Crystal & Space group & Functional & Theoretical direct gap E_g^dir [eV] \\
\hline
Rb2CdZnCl6 & R-3, No. 148 & r2SCAN+rVV10 & 2.58 \\